Calculated properties

Tl$_{5}$PuTe$_{4}$ (thallium plutonium telluride) (C2/m) by r²SCAN+rVV10 => energy of formation -0.59 eV/atom
LuPtSi (lutetium platinum silicide) (Pnma) by DFT (r2SCAN) => energy of formation -1.27 eV/atom
Mg-Rh compound Mg$_{2}$Rh$_{3}$ (C2/m) by DFT (r2SCAN) => energy of formation -0.35 eV/atom
Mg-Rh-Ga compound MgRh$_{3}$Ga$_{2}$ (P-3m1) by DFT (r2SCAN) => energy of formation -0.78 eV/atom